Calculated properties

YNiInSi2 (I-4m2, no. 119)
functional: PBEsol
elastic constant C33: 175.6 GPa
elastic constant C44: 11.51 GPa
ν (Hill average): 0.384
polycrystalline longitudinal sound velocity: 4.889 km s⁻¹
transverse sound velocity vt of the polycrystalline aggregate: 2.125 km s⁻¹
Debye temperature from elastic wave velocities: 276.9 K

RuRh4Al5 (P4/mmm, no. 123)
functional: PBEsol
elastic constant C33: 376.4 GPa
elastic constant C44: 120.1 GPa
ν (Hill average): 0.264
polycrystalline longitudinal sound velocity: 6.753 km s⁻¹
transverse sound velocity vt of the polycrystalline aggregate: 3.825 km s⁻¹
Debye temperature from elastic wave velocities: 536.9 K

La2Pt (I4/mcm, no. 140)
functional: HSE06
elastic constant C33: 69.47 GPa
elastic constant C44: 9.05 GPa
ν (Hill average): 0.385
polycrystalline longitudinal sound velocity: 2.914 km s⁻¹
transverse sound velocity vt of the polycrystalline aggregate: 1.260 km s⁻¹
Debye temperature from elastic wave velocities: 136.8 K

V2GeN (P63/mmc, no. 194)
functional: PBEsol
elastic constant C33: 323.4 GPa
elastic constant C44: 136.2 GPa
ν (Hill average): 0.302
polycrystalline longitudinal sound velocity: 6.989 km s⁻¹
transverse sound velocity vt of the polycrystalline aggregate: 3.723 km s⁻¹
Debye temperature from elastic wave velocities: 550.7 K